Computed values

We ran RPBE//rev-vdW-DF2 on Ru(C₂H₅)Cl(CO)₃* → Ru(C₂H₄)Cl(CO)₃* + H* on Ru(0001) (remark: this method puts whole depositions too far uphill; a ligand is bound by another atom than usual) and found that its reaction energy at infinite separation of the adsorbed species is -0.32 eV. We ran rev-vdW-DF2//r2SCAN+rVV10 on the reaction MoO2(acac)2 → C10H13MoO6* + H* (by C-H scission; MoO2(acac)2 = bis(acetylacetonato)dioxomolybdenum) at a full inhibitor layer of bis(dimethylamino)dimethylsilane (bound by SiMe2(NMe2)2 → SiC6H17N2* + ½ H2; 2.0 per nm²) on clean Mo(110) (in-plane cell area 1.54 nm²) (remark: not checked against measurements; a product has no bond to the surface, and might desorb; the inhibitors move aside, over an unknown barrier) and found that its reaction energy before product desorption, relative to the separated reactants is -0.89 eV.